First-principles data

Formula	Case	Functional	Remark	EA [eV]
MoO3	freestanding sheet, in-plane strain: -1.2%, biaxial	DFT (PBEsol)	-	7.0
CrGeTe3	freestanding sheet, in-plane strain: -1.2%, biaxial	DFT (PBE)	-	4.6
GeSb2SeTe3	freestanding sheet	DFT-LDA	doubtful	5.1
GaScS3	sheet	PBE+D3(BJ)	-	5.6
Mo2S3Se	freestanding sheet, ε = +1.5% along the shortest lattice translation, zero transverse strain	DFT (PBEsol)	doubtful	4.0
As	freestanding sheet	rev-vdW-DF2	-	4.0
ScCl3	freestanding sheet, at the lattice parameters of FeCl3	HSE03	-	3.9
Hf2Se3S	freestanding sheet	DFT (PBEsol)	-	5.1
SnBiSbTe4	freestanding sheet	WC	-	4.4
W2Se3S	sheet	HSE06 hybrid DFT	doubtful	3.3
GeBi2Te4	freestanding sheet, in-plane strain: +1.5%, biaxial	r2SCAN meta-GGA	doubtful	5.1
SnGeSe2	freestanding sheet	PBE0@PBE	-	3.5